compound	system	theory	remark	adsorption energy for molecular (undissociated) adsorption, negative if favorable [eV]
amorphous Si2N2O with 1.7 NH2, 3.4 OH and 3.4 NH per nm²	tricarbonyl(trimethylenemethane)ruthenium adsorbed on a full inhibitor layer of (dimethylamino)trimethylsilane (bound by SiMe3(NMe2) + H* → SiC3H9* + C2H7N; 2.5 per nm²), less one molecule per cell,, 1.18 nm² cell	HSE06-D3(BJ)//r2SCAN+rVV10	not checked against measurements; one patch of a glass that a learned potential made; the slab has a lower form	-0.64